Computed values

Al3Co2Si (No. 227) | r2SCAN | a-axis lattice constant: 10.62 Å
Sc6Mg2N (No. 225), neutral N vacancy defect, 36-site supercell, all Δμ = 0 relative to the elemental phases | r2SCAN | E_form: 4.88 eV
KInO2 (P63/mmc) | HSE06 | computed electronic band gap: 3.72 eV
MnCoPtGa, (110) film, about 8 Å thick | PBEsol+DMFT | largest long-lived d-shell local moment in the paramagnetic state: 3.900 μB | instantaneous d-shell moment (maximum over sites): 3.997 μB
Ru2IrCo (P-6m2) | PBEsol+DMFT | largest long-lived d-shell local moment in the paramagnetic state: 0.503 μB | instantaneous d-shell moment (maximum over sites): 1.581 μB
MnAgZn (P4/nmm), neutral Mn-on-Zn antisite, 24-atom cell | HISS (remark: doubtful) | total spin moment per cell: 33.73 μB
Zr8Au (I4/mmm), (001) surface, 8.4 Å film | r2SCAN | ⟨d_NN⟩: 2.993 Å | slab thickness between the outermost nuclei: 6.488 Å | shortest interatomic distance: 2.934 Å
Pd12Ca (No. 191), Co substituting for Pd (10-fold site), substituted fraction x = 1/36 | r2SCAN | DOS within ~0.4 eV of E_F: 1.234 states/eV per atom | spin polarization P close to the Fermi level: -14.61 % | largest on-site spin moment: 2.417 μB
ZnGeO3 ilmenite | HSE06 | computed largest energy gap near the Fermi level: 4.445 eV | computed gap between the highest occupied and lowest unoccupied levels: 4.445 eV
BeZn2SeTe2 (P3m1), (11-20) surface, 6.1 Å film | r2SCAN | electron affinity (EA): 3.69 eV
LaZrSi (P4/nmm) | PET-MAD-S 1.6 (machine-learned potential) | V/N: 24.8 Å³/atom
SnGe3 (R-3m), Al substituting for Sn, 1 in 8 | HSE06 | DOS within ~0.4 eV of E_F: 0.105 states/eV per atom
LaFeCoB2 (I-4m2), (100) surface, 5.4 Å film | PBEsol | computed electronic band gap: 0.00 eV
1T-SnSe2, Co substituting for Sn, substituted fraction x = 1/9 | MS-PBEl (remark: doubtful: the moment doesn't fit the electron count, so bands are partly filled on this k-mesh) | total spin moment per cell: 0.750 μB | largest on-site spin moment: 0.093 μB
NiCd3 (Pm-3m), (111) surface, 4.7 Å film | BLYP (remark: doubtful: it includes the strain energy of another functional's geometry) | γ_surf: 0.32 J/m^2
Ti4Co7Ge6 (Im-3m), neutral Ge vacancy, 34-atom cell, from the pure elements | r2SCAN (remark: doubtful: it includes the strain energy of another functional's geometry) | E_form: 2.68 eV